Simulation summary

r2SCAN+rVV10 with HSE06 band edges gives Li on Mg's site in Mg3Te2Se (space group Cc) (site 4a at 0 0.07 0) (remark: further charges may be stable) a zero-phonon energy for electron capture at a centre of charge 0 of 2.33 eV, a d$_{FC}$ (electron capture, initial charge state 0) of 0.62 eV, a mean energy of the phonons coupled to electron capture by a center of charge 0 of 23 meV, a Huang–Rhys factor (lower bound) for electron capture in the 0 charge state of 26.9, a classical barrier height E$_{b}$ for radiationless electron capture at defect charge 0 of 1.16 eV and an emission peak energy for radiative electron capture in charge state 0 of 1.70 eV.
r2SCAN gives the (110) surface of Cu$_{2}$In$_{2}$Se$_{3}$S (space group C2) (top layer S, then In, from the bulk band edges) an electron affinity χ of 5.15 eV.